compound  space group  case  theory  work function [eV]
AgCrSe2  R3m  (11-20) surface, 7.5 Å film  DFT (PBE)  4.83
hexagonal copper monosulfide  -  (0001) face, film thickness 22.0 Å  DFT (PBE)  3.74
L1₂-ordered Pt₃Ag  -  (111) face, film thickness 6.8 Å  RPBE  5.22
epsilon-Cu3Sn  Pmmn  (100) surface, 4.2 Å film  PBE+D3  4.52